Calculated properties

crystal, space group, case, functional, remark, surface formation energy [J m⁻²]
tetragonal Rh2Pd(100) slab, "I4/mmm, #139", film 4.0 angstroms in thickness, DFT (PBEsol), -, 2.51
Ca2Ag3In2, C2/m, "(100) surface, 10.2 Å film", rMS-RPBEl, doubtful: it includes the strain energy of another functional's geometry, 0.62
tetragonal KAuC2(110) slab, "P4/mmm, #123", film 12.0 angstroms in thickness, TPSS, doubtful: it includes the strain energy of another functional's geometry, 0.11
orthorhombic Sc2Pd2Ga(001) slab, "Immm, #71", film 11.5 angstroms in thickness, PET-MAD-S 1.6 (machine-learned potential), -, 1.50
tetragonal TaMo6(100) slab, "I4/mmm, #139", film 4.7 angstroms in thickness, hybrid DFT (HSE06), doubtful: it includes the strain energy of another functional's geometry, 3.69
hexagonal Zn3Se2Te(10-10) slab, "P63mc, #186", film 7.1 angstroms in thickness, DFT (PBEsol), -, 0.30
orthorhombic Ti4Ni2P3(010) slab, "Amm2, #38", film 10.7 angstroms in thickness, DFT (r2SCAN), -, 2.24
tetragonal Zr4PtCu(100) slab, "I422, #97", film 10.0 angstroms in thickness, PET-MAD-S 1.6 (machine-learned potential), -, 1.89